Crystal, System, Theory, Remark, Result
a W vacancy near the interface of amorphous HfO2 on monolayer WS2, "3.1 Å into the monolayer WS2 from interface 2, at a site bonded to 6 S", HSE06+D3(BJ), one site in one model; the carrier is trapped on other atoms nearby, "net spin magnetic moment in charge state -1 1 μ_B; shortest S–S internuclear distance across the vacancy with defect charge q = -1 3.05 Å; largest atomic Hirshfeld spin population, on W, charge state -1 0.28 μ_B"
zincite (ZnO), "Zn-site Cu next to Zn-site Na, charge 0, spin 1, about Cs symmetry, nucleus: Zn with 4 O at 1.96 to 1.97 Å, 3.25 Å from the atom with the most spin, mean of 2 alike", PBEsol on HSE06 geometries, the isotropic part lacks core polarization, isotropic part of the zinc-67 hyperfine coupling -3.61 MHz; ⁶⁷Zn anisotropic hyperfine constant b (A∥ = a + 2b) 0.73 MHz
gaseous SiH(OH)2, name: hydridodihydroxosilicon, G0W0@ωB97X-D3(BJ)//ωB97X-D3(BJ), not checked against measurements, "E_B of occupied level 1 (numbered from the HOMO, degenerate levels grouped) 8.4 eV; E_B of occupied level 2 (numbered from the HOMO, degenerate levels grouped) 12.4 eV; E_B of occupied level 3 (numbered from the HOMO, degenerate levels grouped) 12.7 eV; E_B of occupied level 4 (numbered from the HOMO, degenerate levels grouped) 13.1 eV; E_B of occupied level 5 (numbered from the HOMO, degenerate levels grouped) 13.2 eV; E_B of occupied level 6 (numbered from the HOMO, degenerate levels grouped) 13.7 eV"
w-AlN, "Al-site Pd, charge +2, spin 1/2, about Cs symmetry, nucleus: Al with 4 N at 1.86 to 1.94 Å, 3.14 Å from the atom with the most spin, mean of 4 alike", DD-PBE0 on HSE06 geometries, the isotropic part lacks core polarization, ²⁷Al isotropic hyperfine coupling constant -6.74 MHz; axial part b of the aluminum-27 hyperfine interaction (A∥ = A_iso + 2b) 0.32 MHz